Computed values

r2SCAN meta-GGA run on hexagonal YIr2In (space group P6_3/mmc, No. 194), under uniaxial strain of +1.5% in the [1-100] direction finished: strain energy Es = 1.684 meV/atom, axial stress under uniaxial loading (tensile positive) = 1.728 GPa
PET-OMat-S (machine-learned potential) run on α-Co (space group P6_3/mmc, No. 194) finished: relative energy E_rel (reference: Pm-3n structure) = -100.3 meV/atom
DFT (PBEsol) run on trigonal Zr2Ni12Si7 (space group P-3, No. 147) finished: E_f = -0.7 eV atom⁻¹
r2SCAN meta-GGA run on trigonal Mn2MoS2Se4 (space group P3m1, No. 156) finished: net spin moment = 0.7 μ_B/atom
r2SCAN+D3(BJ) run on monoclinic ordered Hf0.25Ti0.25Zr0.5Se2 (space group C2, No. 5), in the unit cell of HfTiZr2S8 finished: average nearest-neighbor distance = 2.577 Å, mean distance d_avg of the 3 nearest atoms from the Se site = 2.609 Å
HSE03 run on tetragonal ordered Ge0.875Si0.125 (space group P-4m2, No. 115), under uniaxial strain of +1% in the [100] direction finished: computed min. direct gap = 0.873 eV
DFT (PBEsol) run on Ba4Hf3S10 (space group I4/mmm), +3.6% shear strain between [100] and [001] finished: strain energy Es = 2.609 meV/atom, τ_shear = 0.916 GPa
r2SCAN+rVV10 run on Sc4PtNi2In (space group R-3m) finished: density of states within about 0.2 eV of the Fermi energy = 0.606 states/eV per atom